DFT results

## CrF3 (chromium fluoride) (space group R-3c, No. 167), Ti on the Cr site, substituted fraction x = 1/8
DFT-r2SCAN results
M_tot per cell: 22 Bohr magnetons
largest local spin magnetic moment μ_spin: 2.978 Bohr magnetons

## NbWMo2 intermetallic (space group Cmmm, No. 65), (010) face, film thickness 4.5 Å
DFT-PBEsol results
density of electronic states g(E) within roughly 0.2 eV on either side of the Fermi level: 0.935 states/eV per atom

## Zr2Si3Ge (100) (space group C2, No. 5), film thickness 6.7 Å
DFT (LDA) results
work function φ: 4.30 eV

## Ti3CN2 (001) (space group I4/mmm, No. 139), film thickness 19.1 Å
WC results
remark: doubtful: it includes the strain energy of another functional's geometry
surface formation energy: 1.33 J/m^2